DFT results

Calculations on Y4NiPd2PtAs4 [Pm, no. 6] with r2SCAN-L yield a density of states N(E) averaged over approximately EF ± 0.4 eV of 0.356 states/eV per atom.
With PBEsol, we obtain for vanadium substituting for Ta in Y2TaNbO8 [Cm, no. 8] (1 of 4 replaced) (remark: doubtful: the cell isn't fully relaxed) a substitution energy E_sub of 2.33 eV.
With BEEF-vdW, we obtain for the (100) surface of RaAg2SnSe4 [I222] (10.5 Å film) (remark: doubtful: the cells may differ in a second way, such as a distortion that only some of them made, so their differences needn't come from the stated change) a CBM depth below vacuum of 4.61 eV.
Calculations on TaNbMnB4 [Imm2] with HSE06 yield a calculated E_gap of 0.00 eV.